First-principles data

formula  case  method  remark  result
amorphous Al2O3 surface with an OH density of 7.2 nm⁻²  reaction [C6H5N]H* + ZnEt2 → [C6H5N]ZnEt* + C2H6 (ZnEt2 = diethylzinc) at a full inhibitor layer of aniline (bound by aniline + OH* → C6H6N* + H2O; 4.5 per nm²), less one molecule per cell,, 1.11 nm² cell  HSE06-D3(BJ)//r2SCAN+rVV10  not checked against measurements; an unconfirmed saddle; crowded by its periodic images; one patch of a glass that a learned potential made; the slab has a lower form  activation barrier relative to the adsorbed state 1.50 eV
4H-SiC(0001) with each outermost Si atom capped by a single OH  reaction O-H* + Ru(dmbd)(CO)3 → O-Ru(CO)3(dmbd·H)* (Ru(dmbd)(CO)3 = tricarbonyl(2,3-dimethylbutadiene)ruthenium), 0.98 nm² cell  HSE06-D3(BJ)//r2SCAN+rVV10  r2SCAN+rVV10 missed its lab check on barriers; on the hexagonally stacked one of this polytype's two terraces  activation barrier relative to the adsorbed state 2.13 eV; ETS relative to the separated reactants 1.50 eV
bare TiN(100)  reaction Hf(OtBu)4 → C16H35HfO4* + H* (by C-H scission, with the H going to the surface's N; Hf(OtBu)4 = tetrakis(tert-butoxo)hafnium), 1.78 nm² cell  optB88-vdW//r2SCAN+rVV10  r2SCAN+rVV10 missed its lab check on barriers  activation barrier relative to the adsorbed state 1.39 eV; ETS relative to the separated reactants -2.07 eV
disordered RuO2 layer on Ru(0001), with 3.8 OH per nm² (a model of ruthenium's native oxide)  reaction C4H9S* + H2 → BuSH + H* at a full inhibitor layer of butanethiol (bound by BuSH + OH* → C4H9S* + H2O; 3.8 per nm²), 1.57 nm² cell  rev-vdW-DF2//r2SCAN+rVV10  r2SCAN+rVV10 missed its lab check on layers' densities and losses; a structure isn't fully relaxed; its electronic state is in doubt; one patch of a glass that a learned potential made  activation barrier relative to the adsorbed state 1.15 eV; ETS relative to the separated reactants 0.88 eV
bare cubic TaN(100), distorted  reaction HfCp2Cl2 → C10H9Cl2Hf* + H* (by C-H scission, with the H going to the surface's N; HfCp2Cl2 = dichlorobis(cyclopentadienyl)hafnium), 1.54 nm² cell  r2SCAN+rVV10  this method missed its lab check on barriers; a structure isn't fully relaxed; its electronic state is in doubt; the ideal slab's distortion is peculiar to this cell  activation barrier relative to the adsorbed state 0.71 eV
bare amorphous HfO2  reaction Ru(EtCp)2 → Ru(EtCp)* + EtCp* (Ru(EtCp)2 = bis(ethylcyclopentadienyl)ruthenium), 1.19 nm² cell  HSE06-D3(BJ)//r2SCAN+rVV10  r2SCAN+rVV10 missed its lab check on barriers; a lower path may exist; crowded by its periodic images; one patch of a glass that a learned potential made  activation barrier relative to the adsorbed state 2.51 eV
clean (110) facet of W  reaction C2H5S2* → C2H5S* + S* at a full inhibitor layer of 1,2-ethanedithiol (bound by ethanedithiol → C2H5S2* + ½ H2; 3.4 per nm²), 1.48 nm² cell  RPBE//r2SCAN+rVV10  r2SCAN+rVV10 missed its lab check on layers' densities and losses  activation energy 0.31 eV
amorphous Ta2O5 with 4.7 OH per nm², carrying the product of O-H* + Ru(acac)2(CO)2 → O-Ru(acac)(CO)2* + Hacac  reaction Ru(acac)(CO)2* + H2 → RuH(CO)2* + Hacac, 1.27 nm² cell  HSE06-D3(BJ)//r2SCAN+rVV10  not checked against measurements; a lower path may exist; one patch of a glass that a learned potential made; the precursor's own reaction is doubtful; the reference surface relaxed to a lower form; the slab has a lower form  activation barrier relative to the adsorbed state 1.70 eV; ETS relative to the separated reactants 1.59 eV
dimerized Si(100)-(2×1) surface saturated with one H atom per dimer atom  reaction Si-H* + Ru(acac)2(CO)2 → Si-Ru(acac)(CO)2* + Hacac (Ru(acac)2(CO)2 = bis(acetylacetonato)dicarbonylruthenium), 2.36 nm² cell  optB88-vdW//r2SCAN+rVV10  r2SCAN+rVV10 missed its lab check on barriers; the saddle may be that of another motion  activation barrier relative to the adsorbed state 1.45 eV; ETS relative to the separated reactants 0.68 eV
bare NiAl(110) surface  reaction Ru(tmm)(CO)3 → Ru(tmm)(CO)2* + CO* (Ru(tmm)(CO)3 = tricarbonyl(trimethylenemethane)ruthenium), 0.92 nm² cell  optB88-vdW//r2SCAN+rVV10  r2SCAN+rVV10 missed its lab check on barriers; a higher saddle may lie on the way; a lower path may exist; the adsorbed molecule has a nearly broken bond  activation barrier relative to the adsorbed state 0.67 eV
amorphous Si2N2O substrate exposing 1.7 NH2, 3.4 OH and 3.4 NH sites per square nanometer  reaction N-H* + Mo(PhEt)2 → N-Mo(PhEt)(PhEt·H)* (Mo(PhEt)2 = bis(ethylbenzene)molybdenum), 1.18 nm² cell  r2SCAN+rVV10  this method missed its lab check on barriers; a lower path may exist; crowded by its periodic images; its edge-sharing tetrahedra may be unusually reactive; one patch of a glass that a learned potential made; the slab has a lower form  activation barrier relative to the adsorbed state 2.32 eV; ETS relative to the separated reactants 1.35 eV
bare TiC(100) surface  reaction RuO4 → RuO3* + O*, 1.21 nm² cell  r2SCAN+rVV10  this method missed its lab check on barriers; a structure isn't fully relaxed  activation barrier relative to the adsorbed state 1.10 eV; ETS relative to the separated reactants -3.31 eV